DFT results

A (0001)-oriented surface of PdSe [R3̄m] was studied in BEEF-vdW, on RPBE's structures, where its ΔE_ads of O* (DFT, BEEF-vdW) equals 1.82 eV, its BEEF-vdW-computed energy of adsorption for OOH equals 4.07 eV and its oxygen adsorption energy minus OOH adsorption energy calculated with the BEEF-vdW functional equals -2.26 eV.
Within BEEF-vdW, on RPBE's structures, a (001)-oriented surface of CaScSb [P4/nmm] (slab: large) is found to have a ΔE_ads of O* (DFT, BEEF-vdW) of -0.84 eV.
Within BEEF-vdW, on RPBE's structures, a (100)-oriented surface of Ta₄CN [C2/m] (slab: large) is found to have a ΔE_ads of O* (DFT, BEEF-vdW) of -2.61 eV.
A (001)-oriented surface of TaPt₂ [Cmcm] was studied in BEEF-vdW, on RPBE's structures, where its ΔE_ads of O* (DFT, BEEF-vdW) equals -1.18 eV.
Within BEEF-vdW, on RPBE's structures, the (100) surface of Sc4Sb3 [I-43d] is found to have a ΔE_ads of O* (DFT, BEEF-vdW) of -3.87 eV.
A (0001)-oriented surface of PdTe [R3̄m] was studied in BEEF-vdW, on RPBE's structures, where its ΔE_ads of O* (DFT, BEEF-vdW) equals 1.68 eV, its BEEF-vdW-computed energy of adsorption for OOH equals 3.89 eV and its oxygen adsorption energy minus OOH adsorption energy calculated with the BEEF-vdW functional equals -2.21 eV.
Within BEEF-vdW, on RPBE's structures, a (0001)-oriented surface of 1T-PdTe₂ is found to have a ΔE_ads of O* (DFT, BEEF-vdW) of 1.63 eV, a BEEF-vdW-computed energy of adsorption for OOH of 3.97 eV and an oxygen adsorption energy minus OOH adsorption energy calculated with the BEEF-vdW functional of -2.34 eV.
Within BEEF-vdW, on RPBE's structures, the (100) surface of YTl2 [Cmmm] (slab: large) is found to have a ΔE_ads of O* (DFT, BEEF-vdW) of -2.43 eV.
The (110) surface of inverse Heusler Fe2CoSi [F-43m] was studied in BEEF-vdW, on RPBE's structures, where its ΔE_ads of O* (DFT, BEEF-vdW) equals -0.57 eV, its ΔE_ads of C* (DFT, BEEF-vdW) equals 1.46 eV and its E_ads(C) − E_ads(O) (BEEF-vdW) equals 2.02 eV.
Within BEEF-vdW, on RPBE's structures, the (001) surface of MnPtZn2 [Pmmn] is found to have a ΔE_ads of O* (DFT, BEEF-vdW) of -0.29 eV, a ΔE_ads of N* (DFT, BEEF-vdW) of 0.67 eV and an E_ads(N) − E_ads(O) (BEEF-vdW) of 0.95 eV.
Within BEEF-vdW, on RPBE's structures, a (100)-oriented surface of ScZr₃N₄ [Pm3̄m] is found to have a ΔE_ads of O* (DFT, BEEF-vdW) of -1.20 eV.